We ran r2SCAN, from the Fermi surface on CaCu2Al3 (No. 191) and found that its ⟨ω_p⟩ is 5.51 eV.